GaBiO (space group No. 166) was studied in rev-vdW-DF2, where its formation energy equals -0.84 eV per atom.